pristine Cu(111), reaction SiMe2Cl2 → SiMe2Cl* + Cl* (SiMe2Cl2 = dichlorodimethylsilane), 0.88 nm² cell by r²SCAN+rVV10 → atoms-in-molecules (AIM) charge of the reacting Cu atom at the transition state -0.08 e, atoms-in-molecules (AIM) charge of the reacting Si atom at the transition state 2.63 e, atoms-in-molecules (AIM) charge of the reacting Cl atom at the transition state -0.73 e